In₂O₃ in non-crystalline form, reaction In-O + CH3OH → In-OCH3 + H-O of one molecule with one In-O bond, at one 2.24 Å bond picked for a low transition state, with the attacked In bonded to 5 O, and the leaving O to 4 In at angles of 97°, 101° and 135° to the bond, in the product / r2SCAN+rVV10 (remark: a learned potential made the glass; other bonds change too; the molecule falls apart with no barrier) / net Bader charge of the indium atom under attack 1.93 e / Bader charge on the leaving O atom -1.29 e / Bader charge of the oxygen from the molecule -1.25 e / Bader charge q(H) of the transferred atom 0.63 e
InGaZnO₄ in non-crystalline form, reaction In-O + HCl → In-Cl + H-O of one molecule with one In-O bond, at one 2.09 Å bond picked as typical, with the attacked In bonded to 5 O, and the leaving O to 1 Ga, 1 Zn and 1 In at angles of 102° and 137° to the bond, before the molecule comes / r2SCAN+rVV10 (remark: a learned potential made the glass) / net Bader charge of the indium atom under attack 1.93 e / Bader charge on the leaving O atom -1.29 e